According to r2SCAN+rVV10, ZrPbPtS6 (P3m1) has a formation energy of -0.83 eV atom⁻¹. According to DFT-LDA, Mg3Ga3Si2TaO14 (P321) (remark: doubtful: it includes the strain energy of another functional's geometry) has a formation energy of -2.87 eV atom⁻¹.